Relaxed structures from a DFT study of these cases, among others:
- the reaction Fe* + F* + CH4(g) → Fe(CH3)* + HF(g) at a top Fe atom (originally bonded to 5 F) on FeF3(01-12) at its fivefold site
- the reaction Fe(CH3)* + 2 F* → Fe vacancy + FeF2(CH3)(g) at a top Fe atom (originally bonded to 5 F) on FeF3(01-12) at its fivefold site
- the reaction Fe* + 3 F* → Fe vacancy + FeF3(g) at a top Fe atom (originally bonded to 5 F) on FeF3(01-12) at its fivefold site
- the reaction Fe* + 3 F* + CH4(g) → Fe vacancy + FeF2(CH3)(g) + HF(g) at a top Fe atom (originally bonded to 5 F) on FeF3(01-12) at its fivefold site
- the vacancy left by removing a top Fe atom (originally bonded to 5 F) and 3 F on FeF3(01-12) at its fivefold site
- the etch reaction FeF3(s) + CH4(g) → FeF2(CH3)(g) + HF(g) of bulk FeF3 (R-3c)
- the reaction Fe* + F* + Al(CH3)3(g) → Fe(CH3)* + AlF(CH3)2(g) at a top Fe atom (originally bonded to 5 F) on FeF3(01-12) at its fivefold site
- the reaction Fe* + 3 F* + Al(CH3)3(g) → Fe vacancy + FeF2(CH3)(g) + AlF(CH3)2(g) at a top Fe atom (originally bonded to 5 F) on FeF3(01-12) at its fivefold site

They can include metastable forms and reference structures, such as a clean host or a free molecule. Learned potentials proposed many of the starting structures, and made any amorphous part.

A slab (1 C, 89 F, 30 Fe and 3 H atoms, net moment 0.8 μB), relaxed in r2SCAN+rVV10 with the first 35 atoms held:
123
Lattice="11.2976 0 0 0.6226 11.7388 0 0 0 30" pbc="T T F"
F 10.87 0.518 6
F 6.476 2.865 6
F 2.081 5.213 6
F 8.985 7.561 6
F 4.59 9.909 6
F 7.945 0.934 7.412
F 1.896 1.211 7.366
F 3.55 3.282 7.412
F 8.799 3.559 7.366
F 10.453 5.63 7.413
F 4.404 5.906 7.366
F 6.058 7.978 7.412
F 11.307 8.254 7.366
F 1.664 10.325 7.412
F 6.913 10.602 7.366
Fe 0.173 0.32 7.643
Fe 7.076 2.668 7.643
Fe 2.681 5.016 7.643
Fe 9.584 7.363 7.643
Fe 5.19 9.711 7.643
Fe 3.586 1.542 8.136
Fe 10.489 3.89 8.136
Fe 6.094 6.238 8.136
Fe 1.7 8.586 8.136
Fe 8.603 10.933 8.136
F 5.468 1.692 8.249
F 1.074 4.04 8.248
F 7.977 6.388 8.249
F 3.582 8.736 8.249
F 10.486 11.083 8.249
F 10.709 2.02 8.266
F 6.314 4.368 8.265
F 1.92 6.716 8.266
F 8.823 9.063 8.266
F 4.428 11.411 8.266
F 0.765 0.178 9.607
F 7.678 2.522 9.596
F 3.258 4.874 9.615
F 10.177 7.222 9.602
F 5.736 9.58 9.645
F 3.012 1.981 9.834
F 9.976 4.315 9.858
F 5.574 6.654 9.857
F 1.197 9.003 9.865
F 8.094 11.362 9.856
F 5.327 2.726 11.001
F 4.581 0.133 11.053
F 9.725 0.39 11.078
F 0.199 2.5 11.073
F 7.108 4.836 11.068
F 0.933 5.068 11.093
F 2.699 7.182 11.117
F 7.833 7.418 11.063
F 9.626 9.542 11.065
F 3.437 9.772 11.15
Fe 0.315 0.601 11.376
Fe 7.205 2.937 11.362
Fe 2.819 5.283 11.393
Fe 9.715 7.642 11.367
Fe 5.33 9.983 11.456
Fe 3.761 1.772 11.623
Fe 10.658 4.127 11.713
Fe 6.275 6.465 11.7
Fe 1.866 8.824 11.721
Fe 8.791 11.171 11.702
F 2.126 0.828 12.035
F 7.289 1.118 12.013
F 9.018 3.164 12.015
F 2.923 3.457 12.039
F 4.643 5.491 12.008
F 9.797 5.822 12.016
F 11.52 7.863 12.025
F 5.41 8.14 12.035
F 7.175 10.189 12.005
F 0.999 10.518 12.022
F 11.086 1.101 13.232
F 6.624 3.398 13.219
F 9.159 8.13 13.221
F 2.299 5.693 13.272
F 4.897 10.458 13.314
F 4.443 1.637 13.382
F 11.265 3.989 13.487
F 6.892 6.29 13.474
F 2.418 8.651 13.506
F 9.407 11.034 13.482
F 8.95 4.145 14.738
F 8.265 1.602 14.802
F 10.708 6.3 14.828
F 4.576 6.387 14.772
F 6.359 8.588 14.774
F 1.948 10.997 14.792
F 7.109 11.193 14.81
Fe 7.313 3.233 14.929
Fe 9.778 7.941 14.948
F 11.453 8.812 14.899
Fe 0.396 0.906 14.963
Fe 2.874 5.594 15.029
F 2.064 1.784 15.105
Fe 5.508 10.243 15.144
Fe 4.007 2.003 15.217
F 3.789 3.912 15.286
Fe 10.765 4.417 15.415
Fe 6.405 6.715 15.385
Fe 2.014 9.13 15.422
Fe 8.962 11.472 15.403
F 3.941 9.308 15.614
F 4.08 0.16 15.745
F 5.879 2.285 15.738
F 10.95 2.487 15.704
F 1.368 4.672 15.727
F 6.638 4.809 15.73
F 8.318 7.009 15.706
F 9.095 9.539 15.728
F 10.876 11.671 15.695
F 2.239 7.197 15.775
F 5.867 7.112 17.033
F 7.862 0.151 17.065
F 10.215 4.778 17.058
H 6.999 9.418 17.057
F 1.626 9.573 17.092
C 6.137 10.059 17.189
H 6.332 11.102 17.403
H 5.238 9.596 17.58

A slab (1 C, 89 F, 30 Fe and 3 H atoms, net moment 0.8 μB), relaxed in r2SCAN+rVV10 with the first 35 atoms held:
123
Lattice="11.2976 0 0 0.6226 11.7388 0 0 0 30" pbc="T T F"
F 10.87 0.518 6
F 6.476 2.865 6
F 2.081 5.213 6
F 8.985 7.561 6
F 4.59 9.909 6
F 7.945 0.934 7.412
F 1.896 1.211 7.366
F 3.55 3.282 7.412
F 8.799 3.559 7.366
F 10.453 5.63 7.413
F 4.404 5.906 7.366
F 6.058 7.978 7.412
F 11.307 8.254 7.366
F 1.664 10.325 7.412
F 6.913 10.602 7.366
Fe 0.173 0.32 7.643
Fe 7.076 2.668 7.643
Fe 2.681 5.016 7.643
Fe 9.584 7.363 7.643
Fe 5.19 9.711 7.643
Fe 3.586 1.542 8.136
Fe 10.489 3.89 8.136
Fe 6.094 6.238 8.136
Fe 1.7 8.586 8.136
Fe 8.603 10.933 8.136
F 5.468 1.692 8.249
F 1.074 4.04 8.248
F 7.977 6.388 8.249
F 3.582 8.736 8.249
F 10.486 11.083 8.249
F 10.709 2.02 8.266
F 6.314 4.368 8.265
F 1.92 6.716 8.266
F 8.823 9.063 8.266
F 4.428 11.411 8.266
F 0.765 0.178 9.607
F 7.678 2.521 9.596
F 3.257 4.874 9.615
F 10.177 7.222 9.602
F 5.735 9.58 9.646
F 3.013 1.98 9.835
F 9.976 4.315 9.858
F 5.574 6.654 9.857
F 1.198 9.003 9.865
F 8.095 11.363 9.856
F 5.328 2.725 11.001
F 4.581 0.133 11.054
F 9.726 0.39 11.078
F 0.199 2.5 11.073
F 7.108 4.835 11.068
F 0.933 5.069 11.093
F 2.699 7.182 11.117
F 7.833 7.417 11.063
F 9.626 9.541 11.065
F 3.437 9.772 11.152
Fe 0.315 0.601 11.376
Fe 7.206 2.936 11.361
Fe 2.819 5.283 11.394
Fe 9.715 7.642 11.367
Fe 5.33 9.983 11.457
Fe 3.762 1.772 11.624
Fe 10.658 4.127 11.713
Fe 6.275 6.464 11.7
Fe 1.866 8.824 11.72
Fe 8.791 11.171 11.702
F 2.126 0.827 12.035
F 7.289 1.117 12.013
F 9.018 3.164 12.015
F 2.922 3.456 12.039
F 4.643 5.49 12.007
F 9.797 5.822 12.016
F 11.52 7.863 12.024
F 5.41 8.139 12.036
F 7.176 10.188 12.004
F 0.999 10.518 12.022
F 11.086 1.102 13.233
F 6.624 3.398 13.218
F 9.158 8.129 13.222
F 2.298 5.691 13.272
F 4.898 10.458 13.315
F 4.441 1.639 13.383
F 11.264 3.988 13.488
F 6.893 6.288 13.473
F 2.418 8.65 13.506
F 9.407 11.032 13.481
F 8.95 4.143 14.74
F 8.265 1.6 14.799
F 10.707 6.299 14.83
F 4.575 6.386 14.769
F 6.357 8.587 14.771
F 1.948 10.996 14.791
F 7.109 11.193 14.807
Fe 7.312 3.231 14.928
Fe 9.777 7.94 14.948
F 11.452 8.81 14.897
Fe 0.396 0.904 14.963
Fe 2.874 5.593 15.029
F 2.064 1.783 15.106
Fe 5.508 10.242 15.146
Fe 4.007 2.002 15.219
F 3.789 3.912 15.288
Fe 10.765 4.415 15.416
Fe 6.404 6.714 15.384
Fe 2.013 9.129 15.421
Fe 8.961 11.471 15.402
F 3.939 9.307 15.615
F 4.081 0.161 15.748
F 5.879 2.285 15.738
F 10.95 2.486 15.704
F 1.367 4.671 15.727
F 6.638 4.807 15.73
F 8.318 7.008 15.705
F 9.096 9.537 15.728
F 10.875 11.67 15.694
F 2.238 7.196 15.775
F 5.865 7.11 17.032
F 7.863 0.154 17.063
F 10.216 4.775 17.059
H 6.99 9.405 17.068
F 1.621 9.573 17.09
C 6.134 10.057 17.191
H 6.343 11.097 17.408
H 5.233 9.606 17.589

A slab (1 C, 89 F, 30 Fe and 3 H atoms, net moment 0.8 μB), relaxed in r2SCAN+rVV10 with the first 35 atoms held:
123
Lattice="11.2976 0 0 0.6226 11.7388 0 0 0 30" pbc="T T F"
F 10.87 0.518 6
F 6.476 2.865 6
F 2.081 5.213 6
F 8.985 7.561 6
F 4.59 9.909 6
F 7.945 0.934 7.412
F 1.896 1.211 7.366
F 3.55 3.282 7.412
F 8.799 3.559 7.366
F 10.453 5.63 7.413
F 4.404 5.906 7.366
F 6.058 7.978 7.412
F 11.307 8.254 7.366
F 1.664 10.325 7.412
F 6.913 10.602 7.366
Fe 0.173 0.32 7.643
Fe 7.076 2.668 7.643
Fe 2.681 5.016 7.643
Fe 9.584 7.363 7.643
Fe 5.19 9.711 7.643
Fe 3.586 1.542 8.136
Fe 10.489 3.89 8.136
Fe 6.094 6.238 8.136
Fe 1.7 8.586 8.136
Fe 8.603 10.933 8.136
F 5.468 1.692 8.249
F 1.074 4.04 8.248
F 7.977 6.388 8.249
F 3.582 8.736 8.249
F 10.486 11.083 8.249
F 10.709 2.02 8.266
F 6.314 4.368 8.265
F 1.92 6.716 8.266
F 8.823 9.063 8.266
F 4.428 11.411 8.266
F 0.765 0.178 9.607
F 7.681 2.521 9.594
F 3.258 4.875 9.615
F 10.177 7.222 9.602
F 5.733 9.581 9.649
F 3.01 1.982 9.833
F 9.977 4.316 9.858
F 5.574 6.655 9.857
F 1.197 9.003 9.865
F 8.094 11.362 9.856
F 5.329 2.725 10.995
F 4.58 0.132 11.056
F 9.725 0.39 11.077
F 0.2 2.5 11.072
F 7.109 4.835 11.067
F 0.934 5.071 11.095
F 2.7 7.183 11.117
F 7.833 7.418 11.064
F 9.624 9.54 11.065
F 3.437 9.772 11.154
Fe 0.316 0.601 11.376
Fe 7.207 2.935 11.358
Fe 2.82 5.285 11.395
Fe 9.715 7.641 11.368
Fe 5.33 9.983 11.462
Fe 3.762 1.773 11.62
Fe 10.66 4.127 11.713
Fe 6.275 6.465 11.698
Fe 1.866 8.825 11.721
Fe 8.791 11.17 11.701
F 2.127 0.829 12.036
F 7.29 1.117 12.013
F 9.019 3.163 12.013
F 2.923 3.458 12.038
F 4.645 5.49 12.009
F 9.797 5.821 12.017
F 11.521 7.863 12.024
F 5.412 8.139 12.041
F 7.176 10.19 12.007
F 0.998 10.518 12.022
F 11.083 1.102 13.231
F 6.628 3.397 13.215
F 9.161 8.129 13.224
F 2.304 5.696 13.273
F 4.898 10.451 13.322
F 4.448 1.646 13.376
F 11.268 3.987 13.487
F 6.893 6.294 13.474
F 2.412 8.65 13.507
F 9.405 11.025 13.481
F 8.956 4.134 14.739
F 8.269 1.588 14.798
F 10.715 6.3 14.824
F 4.579 6.4 14.783
F 6.373 8.591 14.825
F 1.953 11 14.789
F 7.11 11.182 14.827
Fe 7.319 3.22 14.922
F 11.45 8.814 14.91
Fe 0.398 0.907 14.96
Fe 2.876 5.603 15.032
Fe 9.777 7.937 14.951
F 2.064 1.795 15.092
Fe 4.007 2.016 15.207
Fe 5.501 10.245 15.159
F 3.796 3.923 15.286
Fe 10.77 4.416 15.414
Fe 6.415 6.703 15.386
Fe 2.012 9.133 15.423
Fe 8.968 11.458 15.401
F 3.939 9.292 15.607
F 4.073 0.174 15.724
F 5.881 2.28 15.729
F 10.952 2.487 15.708
F 1.373 4.672 15.726
F 6.64 4.795 15.717
F 8.329 6.986 15.7
F 9.092 9.53 15.733
F 10.88 11.666 15.691
F 2.232 7.201 15.781
F 7.87 0.15 17.065
F 10.22 4.783 17.056
F 5.899 7.056 17.055
F 1.637 9.595 17.092
H 6.298 9.083 17.285
C 5.958 10.113 17.253
H 6.692 10.91 17.32
H 4.966 10.299 17.647

A molecule (1 C, 2 F, 1 Fe and 3 H atoms, net moment 3 μB), relaxed in r2SCAN+rVV10:
7
pbc="F F F"
Fe -0.425 -0.994 0.355
F 1.028 -1.862 0.666
F -2.11 -0.68 0.192
C 0.298 0.692 -0.254
H 0.343 1.266 0.673
H 1.28 0.481 -0.667
H -0.415 1.098 -0.965

A molecule (1 C, 2 F, 1 Fe and 3 H atoms, net moment 5 μB), relaxed in r2SCAN+rVV10:
7
pbc="F F F"
Fe -0.15 -0.617 -0.809
F 0.784 -0.386 -2.292
F -1.342 -1.922 -0.797
C 0.131 0.561 0.763
H -0.1 1.59 0.478
H -0.504 0.258 1.596
H 1.182 0.516 1.061
